Calculated properties

Within r2SCAN+rVV10, MoCoGa (F4̄3m, No. 216) is found to have a shear modulus of 100 GPa and a Young's modulus of 259 GPa.